Calculated properties

According to r2SCAN, CaRuNiO6 (space group P312) has a N(E) within ~0.2 eV of E<sub>F</sub> of 0.428 states/eV per atom, a spin polarization near the Fermi level of 100 % and a largest atomic spin magnetic moment of 1.161 μ_B.
At the r2SCAN level, Ir2Ni4In2BC (space group I4/mmm) shows a N(E) within ~0.2 eV of E<sub>F</sub> of 0.522 states/eV per atom.
According to PBEsol, Ag5In (space group P-62m) has a N(E) within ~0.2 eV of E<sub>F</sub> of 0.282 states/eV per atom, an isotropic shear modulus μ (Hill approximation) of 30.13 GPa, an E<sub>Hill</sub> of 82.84 GPa, a C11 of 154.1 GPa, a C12 of 101.3 GPa and a C13 of 75.46 GPa.
At the LDA level, ZrHf2W (space group P4/mmm) (on the lattice of ZrTi2W) shows a N(E) within ~0.2 eV of E<sub>F</sub> of 1.317 states/eV per atom and a ⟨v<sub>F</sub>⟩ of 4.358 10⁵ m/s.